Calculations on RhCoZnSn (F-43m) with SCAN+rVV10 (remark: doubtful) yield an E_form of -0.25 eV per atom. With PET-OMat-S (machine-learned potential), we obtain for Zr4CoAg (P4/mmm) an E_form of -0.16 eV per atom. Calculations on Y2ScAlO6 (P2_1/c) with MACE-MPA-0 (machine-learned potential) yield an E_form of -3.56 eV per atom. Calculations on In4Ga2PAs5 (Pm) with DFT-r2SCAN yield an E_form of -0.40 eV per atom.